Calculated properties

* TlV3O8 (P21/m): PBE+U largest on-site spin moment 0.000 μ_B
* trigonal InGaSb2 (P3m1), uniaxial strain ∥ [11-20]: -1%: GGA-PBEsol cell parameter a 4.453 Å, c-axis lattice parameter 7.368 Å, crystal density 5.657 g/cm³, mean NN distance 2.693 Å, minimum distance from Sb to its nearest neighbors 2.656 Å, longest Sb–X distance (X = first-shell neighbor) 2.821 Å
* Ba2FeNbO6 (I4/mmm): GGA-PBE computed E_gap 0.21 eV
* hexagonal La2Ru2I (P63/mmc): PET-OMat-S (machine-learned potential) E_form -0.64 eV per atom
* hexagonal TiSiC2 (P63mc): GGA-PBE computed E_gap 1.20 eV
* hexagonal Bi2GaInS6 (P-6m2), uniaxial strain ∥ [0001]: -1.5%: GGA-PBEsol strain energy per atom 0.860 meV/atom, uniaxial stress (tension positive) -0.696 GPa
* Li5TaO5 (C2/m), +1.6% uniaxial strain along [100]: GGA-PBE cell parameter a 9.977 Å, length of lattice vector b 4.009 Å, c-axis lattice parameter 5.850 Å, crystal density 4.438 g/cm³, mean NN distance 1.980 Å, minimum distance from Ta to its nearest neighbors 1.997 Å
* orthorhombic NbMo3O8 (C222): GGA-PBEsol (remark: doubtful: the run may have ended in a false, metastable or unconverged electronic or spin state) E_form -1.93 eV per atom
* Zn2SSe (P3m1), +3% uniaxial strain along [11-20], other dimensions held: r²SCAN hole conductivity effective mass (directional harmonic mean) 0.428 mₑ, strain energy per atom 6.437 meV/atom, uniaxial stress (tension positive) 3.296 GPa
* tetragonal Gd2PtAl12 (P4/nbm): PBE+U largest on-site spin moment 6.930 μ_B
* rhombohedral Nb2Ni3Ag (R-3m): MS2 (remark: doubtful: it includes the strain energy of another functional's geometry) E_form 0.09 eV per atom
* hexagonal WMoN2I2 (P-6m2): DFT-LDA (remark: doubtful: it includes the strain energy of another functional's geometry) E_form 0.25 eV per atom
* cubic Cd3MnO4 (Pm-3m), -4.5% [001] uniaxial strain, lateral dimensions fixed: GGA-PBEsol mean NN distance 2.217 Å, minimum distance from Cd to its nearest neighbors 2.217 Å, longest Cd–X distance (X = first-shell neighbor) 2.322 Å
* monoclinic TaNbN2 (C2/m), uniaxial strain ∥ [100]: -2.4%: CHGNet 0.3.0 (machine-learned potential) cell volume per atom 10.9 Å3/atom
* monoclinic Au3CuSn4 (P2/m): r²SCAN cell volume per atom 21.9 Å3/atom
* rhombohedral LaLuAl2O6 (R32): SevenNet-l3i5 (machine-learned potential) lowest Γ-point phonon frequency excluding acoustic modes (imaginary reported as negative) -121.6 1/cm
* trigonal Al2B2N3P (P3m1): PBE+D3(BJ) cell volume per atom 11.3 Å3/atom
* trigonal MgCdZn8O10 (P3m1), uniaxial strain ∥ [1-100]: +2%: GGA-PBEsol (remark: doubtful: the gap is so narrow that the bands may be inverted) effective mass of electrons 0.15 mₑ
* trigonal CdHgSSe (P3m1), -1% (0001) biaxial strain: optB88-vdW lowest Γ-point phonon frequency excluding acoustic modes (imaginary reported as negative) 23.00 1/cm
* CSi2O6 (C222): GGA-PBE (remark: doubtful) hole conductivity effective mass (directional harmonic mean) 2.408 mₑ
* monoclinic Cr2HfAlN4 (P2/m): r²SCAN magnetization M 0.63 μ_B/atom
* trigonal In2GaP3 (P3m1): r²SCAN second-order elastic constant C33 149.6 GPa, second-order elastic constant C44 35.02 GPa, Poisson's ratio (Voigt–Reuss–Hill average) 0.275, empirically estimated Vickers hardness 5.966 GPa, longitudinal sound speed in the polycrystalline material 5.288 km s⁻¹, transverse sound velocity v_t of the polycrystalline aggregate 2.948 km s⁻¹
* hexagonal ScCo6Ge6 (P6/mmm): PET-OMat-S (machine-learned potential) E_form -0.35 eV per atom
* tetragonal PbSiGe2 (P-4m2): GGA-PBEsol cell volume per atom 25.9 Å3/atom